DFT results

- ordered Ba₀.₅Sr₀.₅Hf₀.₅Ti₀.₅O₃ (F4̄3m, No. 216), La_Ba center, 1 in 4: PBEsol (remark: doubtful) net spin magnetisation per cell 0.152 μ_B, maximum spin magnetic moment on a single atom 0.029 μ_B
- Pb₂SnTiO₆ (R3m, No. 160), neutral Ti_Pb center (site 2 of 2), 30-atom cell, from the pure elements: PBEsol ΔEf -0.5 eV
- PdPt₃Ge₄ (Pm, No. 6): r²SCAN+rVV10 (remark: doubtful: it includes the strain energy of another functional's geometry) formation energy from the elements -0.5 eV/atom
- PbCdTe₂ (R3̄m, No. 166): PBEsol C13 38.56 GPa, C33 69.77 GPa, C44 26.56 GPa
- AuCu₂Sn₃ (Cm, No. 8): PET-OMat-S (machine-learned potential) formation energy from the elements -0.1 eV/atom
- ScNbC₂ (R3̄m, No. 166), (101̄0) facet, 3.7 Å film: AM05 (remark: doubtful: it includes the strain energy of another functional's geometry) surface energy γ 2.9 J/m^2
- ScCl₃, nanosheet: r2SCAN in-plane ⟨Y2D⟩ 23.04 N/m
- ordered In₀.₅Ga₀.₂₅Al₀.₂₅N (Pm, No. 6), neutral V_Ga center, 32-atom cell: MS2 computed electronic gap between occupied and empty levels 0.254 eV
- CoCuSi₄ (R3̄m, No. 166), Ge_Si center (10-fold site), under +4.5% of biaxial strain in the (0001) plane ({111} on the underlying cubic axes), 1 in 16: PBEsol substitutional energy 0.4 eV
- AlSc2N3 (C2/m): PBE density 4.162 g cm⁻³, mean nearest-neighbour distance 2.142 Å, lattice constant a 16.07 Å, b 3.097 Å, lattice constant c 5.395 Å, β (conventional cell) 109.2 degrees
- WSiC₂ (R3m, No. 160): LDA density of states within about 0.2 eV of the Fermi energy 0.396 states/eV per atom, average vF 3.363 10⁵ m/s
- marcasite FeS₂, neutral Cuᵢ center, 24-atom cell, Fe-rich: PET-OMat-S (machine-learned potential) ΔEf 3.0 eV